With r2SCAN meta-GGA, we obtain for orthorhombic caesium calcium iodide (CsCaI3) [#63] (using the CsPbI3 cell parameters) a wavenumber of the lowest-lying optical phonon at the Brillouin zone centre (negative if imaginary) of 30.04 cm⁻¹, a mean clamped-ion dielectric constant of 3.208 and a n∞ (orientational average) of 1.791.
Calculations on cubic In3Co5 [#229] with r2SCAN meta-GGA yield a calculated band gap Eg of 0.00 eV.
With SevenNet-0 (machine-learned potential), we obtain for orthorhombic ZnPd2V [#65] an average volume per atom of 14.7 Å3/atom.
With r2SCAN meta-GGA, we obtain for Ti4N [Cmmm] a lattice parameter a of 6.927 Å, a cell length b of 6.975 Å, a unit-cell edge length c of 3.017 Å, a crystallographic density Dx of 4.681 g cm⁻³ and a mean distance to the closest neighbouring atom of 2.063 Å.
With BEEF-vdW, we obtain for hexagonal RhSrSb [#194] a D(E) averaged from about 0.2 eV below to about 0.2 eV above EF of 0.940 states/eV per atom.
Calculations on tetragonal Bi2PbZn [#122] with HSE06 hybrid DFT yield a calculated band gap Eg of 0.00 eV.
Calculations on ZnGa2SeSTe2 [P1] with DFT (PBEsol) yield an average volume per atom of 25.8 Å3/atom.
Calculations on trigonal In5AlAs3Bi3 [#156] (-1% uniaxial deformation along [11-20]) with r2SCAN meta-GGA yield a wavenumber of the lowest-lying optical phonon at the Brillouin zone centre (negative if imaginary) of 19.17 cm⁻¹.
With HSE06 hybrid DFT, we obtain for monoclinic HgAs2S4 [#12] a calculated min. direct gap of 2.244 eV.
Calculations on PbGe8Si3 [P3m1] with optB88-vdW yield a wavenumber of the lowest-lying optical phonon at the Brillouin zone centre (negative if imaginary) of 31.64 cm⁻¹.
Calculations on tetragonal InCr2 [#139] with HSE06 hybrid DFT yield a c13 of 118.6 GPa, a c33 of 246.4 GPa, a c44 of 116.6 GPa, a ν (Hill average) of 0.242, a polycrystalline longitudinal sound velocity of 6.182 km s⁻¹ and a polycrystalline shear wave velocity of 3.606 km s⁻¹.
With HSE06 hybrid DFT, we obtain for trigonal TiWSi2C4 [#156] (remark: doubtful: the average over energy may be far from the value at the Fermi level itself, and can even change the other way) a D(E) averaged from about 0.2 eV below to about 0.2 eV above EF of 0.237 states/eV per atom.
With DFT-LDA, we obtain for cubic NaKRbAs [#216] an E_f of -0.37 eV per atom.
Calculations on tetragonal AlB3N4 [#115] (+3.6% equibiaxial strain in (001)) with r2SCAN meta-GGA yield an εzz (z normal to the (001) plane) of -1.906 %.
With DFT (PBEsol), we obtain for hexagonal CuCaB [#187] an E_f of 0.15 eV per atom.
With PET-OMat-S (machine-learned potential), we obtain for CuPdAs [F-43m] an E_f of -0.10 eV per atom.
With PET-OMat-S (machine-learned potential), we obtain for ZrRh2Li [P4/mmm] an E_f of -0.61 eV per atom.
Calculations on orthorhombic AgRu3NbTi [#38] with HISS yield a D(E) averaged from about 0.2 eV below to about 0.2 eV above EF of 0.436 states/eV per atom.
With DFT (PBEsol), we obtain for monoclinic BeMg2S3 [#9] a wavenumber of the lowest-lying optical phonon at the Brillouin zone centre (negative if imaginary) of 92.06 cm⁻¹.
With DFT (PBEsol), we obtain for rhombohedral MgSrNBr [#166] a wavenumber of the lowest-lying optical phonon at the Brillouin zone centre (negative if imaginary) of 38.25 cm⁻¹, a mean clamped-ion dielectric constant of 5.444, a n∞ (orientational average) of 2.333 and a signed birefringence (nε − nω) of -0.034.
With WC, we obtain for cubic CuPd6Pt [#225] an E_f of -0.05 eV per atom.
Calculations on rhombohedral ReCaF6 [#148] (-2% equibiaxial strain in (11-20)) with DFT (PBEsol) yield an average volume per atom of 17.3 Å3/atom.
With r2SCAN meta-GGA, we obtain for orthorhombic ordered Cd0.25Zn0.75O [#38] a lattice parameter a of 3.306 Å, a cell length b of 7.843 Å, a unit-cell edge length c of 8.267 Å, a crystallographic density Dx of 5.771 g cm⁻³ and a mean distance to the closest neighbouring atom of 1.980 Å.
Calculations on orthorhombic Hf2N2Te [#71] with DFT (PBEsol) yield a polycrystalline shear wave velocity of 2.462 km s⁻¹ and a Debye temperature from elastic constants of 307.7 K.
With DFT (PBEsol), we obtain for trigonal NbHf2C3 [#164] (+1.6% uniaxial deformation along [0001]) a wavenumber of the lowest-lying optical phonon at the Brillouin zone centre (negative if imaginary) of 116.9 cm⁻¹.
Calculations on monoclinic Lu2Si2Se7 [#12] with WC yield an average volume per atom of 26.6 Å3/atom.
With PET-MAD-S 1.6 (machine-learned potential), we obtain for rhombohedral AlAgMo3Ti3 [#146] an E_f of -0.07 eV per atom.
With DFT (PBEsol), we obtain for orthorhombic ordered TaW0.5Mo0.5P2 [#25] an intrinsic resistivity at 300 K of 28.5 uOhm cm.
Calculations on orthorhombic LuYO3 [#62] with r2SCAN+D3(BJ) yield a calculated band gap Eg of 5.02 eV.
With DFT (PBEsol), we obtain for tetragonal CaCs2Cl4 [#139] an E_f of -2.27 eV per atom.
With GFN1-xTB (tight binding), we obtain for InN [F-43m] (+1.6% biaxial strain in the (001) plane, other dimensions held) a strain energy Es of 4.216 meV per atom and an average in-plane normal stress (+ tensile, − compressive) of 2.542 GPa.
Calculations on rhombohedral dibismuth tritelluride (under 6 GPa pressure) with PET-OMAD-S+D3(BJ) (machine-learned potential) yield an average lattice thermal conductivity at 300 K of 5.860 W m⁻¹ K⁻¹, a phonon thermal conductivity perpendicular to the c-axis at 300 K of 4.982 W m⁻¹ K⁻¹, a lattice contribution to the c-axis thermal conductivity at 300 K of 7.615 W m⁻¹ K⁻¹ and a mean κ_lat of the monoisotopic crystal at T = 300 K of 5.920 W m⁻¹ K⁻¹. Measurements on Bi2Te3 (R-3m) at ambient pressure find a thermal conductivity of 1.6 W/(m K) (298 K, lattice part) and a thermal conductivity of 1.01 W/(m K) (single crystal, along c, lattice part). Measurements on Bi2Te3 (rhombohedral, R-3m) at ambient pressure find a thermal conductivity of 1.5 W/(m K) (in the basal plane, approximate value).